[r²SCAN] Hg3Se2Te [P3m1], on the lattice of Cd3Se2Te: average nearest-neighbor distance = 2.685 Å, Hg-site bond length averaged over the 4 nearest neighbours = 2.719 Å
[HSE06] PbCs2Cl4Br2 [I4/mmm], in the Cs2GeCl4Br2 lattice: average nearest-neighbor distance = 2.841 Å, Pb-site bond length averaged over the 6 nearest neighbours = 2.583 Å
[r²SCAN] MgTaAu2 [I4/mmm], on the lattice of MgTaIr2: average nearest-neighbor distance = 2.728 Å, Au-site bond length averaged over the 12 nearest neighbours = 2.812 Å
[r²SCAN] B3N2P [I-4m2], -2.4% axial strain along [110] at fixed cross-section: average nearest-neighbor distance = 1.662 Å, shortest B nearest-neighbour distance = 1.622 Å, longest B bond length in the first coordination shell = 1.626 Å